Calculated properties

When Cl atom elimination from PF2Cl upon gas-phase electron capture to leave the PF2⁻ anion is calculated with ωB97M-V//ωB97X-D3(BJ) (remark: not checked against measurements), the thermodynamic threshold energy at 0 K is 2.98 eV.

When the gas-phase dissociative electron attachment e⁻ + ZnH(SiMe3) → Zn(SiMe3) + H⁻ is calculated with r2SCAN-D4//ωB97X-D3(BJ) (remark: not checked against measurements), the thermodynamic threshold energy at 0 K is 2.44 eV.

We ran B2GP-PLYP-D3(BJ)//ωB97X-D3(BJ) on the gas-phase dissociative ionization e⁻ + WOCl4(OMe2) → WOCl4⁺ + Me2O + 2 e⁻ (remark: not checked against measurements) and found that its thermodynamic threshold energy at 0 K is 11.12 eV.

We ran CCSD(T)//ωB97X-D3(BJ) on the gas-phase dissociative ionization e⁻ + TiClI → TiCl + I⁺ + 2 e⁻ (remark: not checked against measurements; includes a large, rough spin-orbit shift) and found that its thermodynamic threshold energy at 0 K is 13.94 eV.

When I atom elimination from CHI3 upon gas-phase electron capture to leave the CHI2⁻ anion is calculated with PBE0-D3(BJ)//ωB97X-D3(BJ) (remark: not checked against measurements), the thermodynamic threshold energy at 0 K is 0.07 eV.

We ran ωB97M-V//ωB97X-D3(BJ) on the gas-phase dissociative electron attachment e⁻ + PH2(vinyl) → PH(vinyl) + H⁻ (remark: not checked against measurements) and found that its thermodynamic threshold energy at 0 K is 2.48 eV.

We ran ωB97M-V//ωB97X-D3(BJ) on F atom elimination from NiFCl upon gas-phase electron capture to leave the NiCl⁻ anion (remark: not checked against measurements; a ground state's spin is unsure) and found that its thermodynamic threshold energy at 0 K is 3.27 eV.

When the gas-phase dissociative electron attachment e⁻ + SiMe2(NMe2)2 → SiMe(NMe2)2⁻ + CH3 is calculated with r2SCAN-D4//ωB97X-D3(BJ) (remark: not checked against measurements), the thermodynamic threshold energy at 0 K is 2.80 eV.

When the gas-phase dissociative ionization e⁻ + RhMe(CO) → Rh(CO)⁺ + CH3 + 2 e⁻ is calculated with r2SCAN-D4//ωB97X-D3(BJ) (remark: not checked against measurements), the thermodynamic threshold energy at 0 K is 10.31 eV.

When dissociative electron attachment to gas-phase (LiF)2 yielding LiF⁻ and LiF is calculated with r2SCAN-D4//ωB97X-D3(BJ) (remark: not checked against measurements), the thermodynamic threshold energy at 0 K is 2.20 eV.

We ran CCSD(T)//ωB97X-D3(BJ) on the gas-phase electron-impact dissociative ionization CF2BrI + e⁻ → F⁺ + CFBrI + 2e⁻ and found that its thermodynamic threshold energy at 0 K is 22.08 eV.

We ran B2GP-PLYP-D3(BJ)//ωB97X-D3(BJ) on the gas-phase electron-impact dissociative ionization AlI2 + e⁻ → I⁺ + AlI + 2e⁻ (remark: not checked against measurements) and found that its thermodynamic threshold energy at 0 K is 11.97 eV.

We ran r2SCAN-D4//ωB97X-D3(BJ) on the gas-phase dissociative electron attachment e⁻ + GeCl3(NHtBu) → GeCl3⁻ + NHtBu (remark: not checked against measurements) and found that its thermodynamic threshold energy at 0 K is -0.64 eV.

We ran B2GP-PLYP-D3(BJ)//ωB97X-D3(BJ) on the gas-phase dissociative electron attachment e⁻ + SeCl(OiPr) → SeCl⁻ + OiPr (remark: not checked against measurements) and found that its thermodynamic threshold energy at 0 K is 0.06 eV.

When the gas-phase ion-pair formation e⁻ + SiMeCl3 → SiCl3⁻ + CH3⁺ + e⁻ is calculated with PBE0-D3(BJ)//ωB97X-D3(BJ) (remark: not checked against measurements), the thermodynamic threshold energy at 0 K is 11.06 eV.

When the gas-phase ion-pair formation e⁻ + GaF3(CO) → GaF2(CO)⁺ + F⁻ + e⁻ is calculated with PBE0-D3(BJ)//ωB97X-D3(BJ) (remark: not checked against measurements), the thermodynamic threshold energy at 0 K is 10.17 eV.